Calculated properties

- SrCaMgPAs (Cmc21): DFT (r2SCAN) calculated widest gap near the Fermi level 1.544 eV, calculated gap between filled and empty levels 1.544 eV
- MgSc4Ag5 (P4/mmm), neutral Ag vacancy (site 3 of 3), 40-atom cell: DFT (r2SCAN) mean outward shift of the defect site's first shell of neighbours -0.081 Å, largest shift of a host atom 0.125 Å
- Zr2VS4Te2 (No. 8), atomically thin sheet, 1 layer: r2SCAN+D3(BJ) (remark: doubtful) work function 5.7 eV
- Ru2Rh2Co3 (No. 160): PET-OMat-S (machine-learned potential) (remark: without LO-TO splitting) top optical phonon 256 cm-1
- La4Zn4Si3Ge (Imm2): DFT (r2SCAN) energy of formation -0.7 eV/atom
- Sr3La3ScSe8 (No. 166): DFT (PBEsol) density of states within about 0.4 eV of the Fermi level 0.362 states/eV per atom
- Zr2IrZn (No. 11): SG4 (remark: doubtful: it includes the strain energy of another functional's geometry) energy of formation -0.6 eV/atom
- Mn3GeSn2 (No. 191), Mg substitutional on Sn, 1 in 12: DFT (LDA) (remark: doubtful) net spin moment of the cell 39.99 μB